Within HSE06 hybrid DFT, a Hf atom (bonded to 6 O at 2.05 to 2.32 Å and 1 Si at 2.82 Å; 1.9 Å from the defect's centre; 1.0 Å into the monoclinic HfO2 from the interface) at an O vacancy (charge 0; 0.6 Å into the amorphous SiO2 from the interface) in a stack of monoclinic-phase (001) HfO2 on top of a-SiO2 (remark: one small model of the interface) is found to have a q_IAO(Hf) in the ground state of 1.46 e.